crystal & symmetry & case & theory & electron affinity [eV] \\
\hline
Ge₃Ni₂O₈ & C2/m, no. 12 & (100) slab, Ni termination above 2 O, from the bulk band edges & HSE06 & 2.32 \\
C₆FeKLaN₆ & P-31c, no. 163 & (10-11) slab, a half layer of FeN₂ termination above K, from the bulk band edges & r²SCAN & 2.05 \\
F₂MnSr₂Te₂ & P-4m2, no. 115 & (201) slab, Sr termination above a half layer of F and Te, from the bulk band edges & r²SCAN & 0.92 \\
GeSb₄Se₇ & P-3m1, no. 164 & (0001) slab, Se termination above Sb, Se and Ge, from the bulk band edges & r2SCAN+rVV10 & 4.80 \\